SnGePAs in R3m, rhombohedral (on the lattice of ZnGePAs) was studied in r2SCAN meta-GGA, where its average nearest-neighbor distance equals 2.337 Å and its average distance from the Sn site to its 4 nearest neighbors equals 2.526 Å.
Within r2SCAN meta-GGA, AlGaZn2Ca in Imm2, orthorhombic (on the lattice of LaZn2GaAl) is found to have an average nearest-neighbor distance of 2.662 Å and an average distance from the Ca site to its 16 nearest neighbors of 3.347 Å.
MnGaGe in P4/nmm (-2.4% uniaxial strain along [100], other dimensions held) was studied in r2SCAN meta-GGA, where its average nearest-neighbor distance equals 2.509 Å, its shortest Ga–neighbor distance in the first coordination shell equals 2.478 Å and its d_max from Ga to its first coordination shell equals 2.806 Å.
CuRu4Ta3 in Pmmm, orthorhombic (+4.5% uniaxial strain along [001], other dimensions held) was studied in r2SCAN meta-GGA, where its average nearest-neighbor distance equals 2.663 Å, its shortest Cu–neighbor distance in the first coordination shell equals 2.692 Å and its d_max from Cu to its first coordination shell equals 3.230 Å.
Within GGA-PBEsol, Rb3SbTe3 in R3m (on the lattice of Cs3SbTe3) is found to have an average nearest-neighbor distance of 3.161 Å and an average distance from the Rb site to its 7 nearest neighbors of 3.885 Å.
GaInCu2Se2Te2 in C2, monoclinic (+3% biaxial strain in the (001) plane, other dimensions held) was studied in r2SCAN meta-GGA, where its average nearest-neighbor distance equals 2.546 Å, its shortest Se–neighbor distance in the first coordination shell equals 2.469 Å and its d_max from Se to its first coordination shell equals 2.681 Å.
VZrB4 in Immm, orthorhombic (on the lattice of TaVB4) was studied in r2SCAN meta-GGA, where its average nearest-neighbor distance equals 1.947 Å and its average distance from the Zr site to its 12 nearest neighbors equals 2.379 Å.
PdRhIn2 in Fm-3m (on the lattice of PdNiIn2) was studied in r2SCAN meta-GGA, where its average nearest-neighbor distance equals 2.770 Å and its average distance from the Rh site to its 8 nearest neighbors equals 2.770 Å.
Within r2SCAN meta-GGA, L12 Pt3Zn is found to have an average nearest-neighbor distance of 2.754 Å, a unit cell dimension a of 3.895 Å and an average distance from the Zn site to its 12 nearest neighbors of 2.754 Å. As measured, it has a = 3.89 Å (L1_2, stable below about 800 C).
Within r2SCAN meta-GGA, SrLaAg2As2 in P-3m1 (on the lattice of SrLaAg2Sb2) is found to have an average nearest-neighbor distance of 2.971 Å and an average distance from the As site to its 3 nearest neighbors of 2.736 Å.
Within r2SCAN meta-GGA, WCdN2 in P6_3mc, hexagonal (on the lattice of ZnWN2) is found to have an average nearest-neighbor distance of 1.995 Å and an avg. 1NN shell distance (Cd site) of 1.936 Å.
Within r2SCAN meta-GGA, NbTaSn2O7 in Cm, monoclinic (+3% uniaxial strain along [001], other dimensions held) is found to have an average nearest-neighbor distance of 1.941 Å and a shortest Sn–neighbor distance in the first coordination shell of 2.181 Å.